First-principles data

## gaseous Sn(NMe2)2, name: bis(dimethylamido)tin
binary-encounter-Bethe (BEB) theory on Hartree-Fock orbitals with an ωB97M-V threshold results
remark: not checked against measurements
maximum total electron-impact ionization cross section: 20.0 Å²
peak position of the electron-impact ionization cross section: 70 eV

## gaseous P(OEt), name: ethoxophosphorus
binary-encounter-Bethe (BEB) theory on Hartree-Fock orbitals with an ωB97M-V threshold results
remark: not checked against measurements
maximum total electron-impact ionization cross section: 10.0 Å²
peak position of the electron-impact ionization cross section: 74 eV

## gaseous GeF2(OH)2, name: difluorodihydroxygermane
binary-encounter-Bethe (BEB) theory on Hartree-Fock orbitals with an ωB97M-V threshold results
remark: not checked against measurements
maximum total electron-impact ionization cross section: 7.42 Å²
peak position of the electron-impact ionization cross section: 108 eV

## gaseous TiClBr2, name: dibromochlorotitanium
binary-encounter-Bethe (BEB) theory on Hartree-Fock orbitals with an ωB97M-V threshold results
remark: not checked against measurements; its ionization threshold is unsure; Hartree-Fock's electronic state may differ from DFT's
maximum total electron-impact ionization cross section: 14.0 Å²
peak position of the electron-impact ionization cross section: 66 eV

## gaseous W(CO)3, name: tricarbonyltungsten
binary-encounter-Bethe (BEB) theory on Hartree-Fock orbitals with an ωB97M-V threshold results
remark: not checked against measurements; Hartree-Fock's electronic state may differ from DFT's
maximum total electron-impact ionization cross section: 14.4 Å²
peak position of the electron-impact ionization cross section: 80 eV

## gaseous PH2(OtBu), name: (tert-butoxy)phosphine
binary-encounter-Bethe (BEB) theory on Hartree-Fock orbitals with an ωB97M-V threshold results
remark: not checked against measurements
maximum total electron-impact ionization cross section: 15.5 Å²
peak position of the electron-impact ionization cross section: 76 eV

## gaseous GeH3Me, name: methylgermane
binary-encounter-Bethe (BEB) theory on Hartree-Fock orbitals with an ωB97M-V threshold results
remark: not checked against measurements
maximum total electron-impact ionization cross section: 7.57 Å²
peak position of the electron-impact ionization cross section: 65 eV

## gaseous TeOF4, name: tetrafluorooxotellurium
binary-encounter-Bethe (BEB) theory on Hartree-Fock orbitals with an ωB97M-V threshold results
remark: not checked against measurements
maximum total electron-impact ionization cross section: 8.03 Å²
peak position of the electron-impact ionization cross section: 115 eV